| Compound | Space group | System | Theory | Result |
|---|---|---|---|---|
| FeCoB8 | P2/m | - | DFT-r2SCAN | bulk modulus 272 GPa |
| TlHf2S4 | Pnma | - | DFT-r2SCAN | bulk modulus 69 GPa |
| LiHgAl3Si3O12 | P-3 | - | DFT-r2SCAN | density 3.73 g/cm^3; E_compound − E_competing phases 60 meV atom⁻¹; cohesive energy per atom 5.83 eV/atom |
| Pt6AlSi2 | P-62m | - | DFT-r2SCAN | magnetic moment per atom 0.00 μ_B/atom |
| Sc3As | Pnma | - | DFT-r2SCAN | magnetic moment per atom 0.00 μ_B/atom |
| hydrogen silsesquioxane (H2Si2O3) | Ccc2 | - | DFT-HSE06 | computed band-gap energy 8.47 eV |
| BaCu2GeSe4 | P3_121 | - | DFT-r2SCAN | E_f -0.85 eV/atom |
| SrCa3O4 | Cmmm | - | DFT-r2SCAN | magnetic moment per atom 0.00 μ_B/atom |
| Mn3Fe2Ge2Si | Cm | - | DFT-r2SCAN | shear modulus 70 GPa; Young's modulus 171 GPa |
| La4NiO8 | Cmmm | - | r2SCAN+U | E_f(V_O) at the surface 0.93 eV |
| K2H(NH2) | Pnna | - | DFT-HSE06 | E_f -0.28 eV/atom |
| Cu2TiO3 | Pccm | - | DFT-r2SCAN | computed band-gap energy 1.75 eV |
| LiLa4Cu3O4Se4 | P-42m | (111) face | DFT-r2SCAN | surface energy per unit area 0.80 J m⁻² |
| Bi3FeO7 | P2_1 | - | r2SCAN+U+rVV10 | E_f -1.30 eV/atom |
| MnIn18Ga17As35Se | Pm | - | r2SCAN+rVV10 | computed band-gap energy 0.40 eV |
| SrNdGaO4 | I4mm | - | DFT-r2SCAN | density 6.68 g/cm^3 |